With HISS, we obtain for Se substituting for O in baddeleyite-type HfO2 (on the O site with 4 Hf neighbours at a mean 2.20 Å, net spin 0 μB at charge +6 and 1 μB at charge +5, in a metastable form at charge +6) (remark: it has rearranged away from the named sites; one charge is never the lowest (negative U); an unsure charge correction; the host also self-traps holes; such values missed their lab check) a vertical photoionization energy (hole release from charge +6) of 4.51 eV.